Simulation summary

crystal	space group	case	theory	remark	result	measured
ordered CdSe₀.₅Te₀.₅	I4̄2d, tetragonal	(110) facet, d_slab = 6.7 Å	TASK	-	E_vac − E_VBM 5.7 eV	-
Mg₂PdGa₈	Cmmm, orthorhombic	In on the Ga site (site 1 of 3), 1 out of 24	PET-OMat-S (machine-learned potential)	doubtful: it relaxed to a cell whose proportions differ from the given one's by over 8%	ΔE_sub 0.1 eV	-
w-boron nitride	-	-	DD-RSH-CAM	-	calculated width of the largest electronic gap close to E_F 7.544 eV; calculated gap between the highest occupied and lowest unoccupied levels 7.544 eV	BN (hexagonal, P63/mmc): band gap 6.5 eV (approximate value)
MgNiN	P4/mmm, tetragonal	(110) facet, d_slab = 8.8 Å	r²SCAN	-	electronic DOS in a window of about ±0.2 eV centered on the Fermi energy 0.380 states/eV per atom; spin polarisation of the electronic states near the Fermi level -22.51 %; largest single-site spin moment (m_max) 0.745 μ_B	-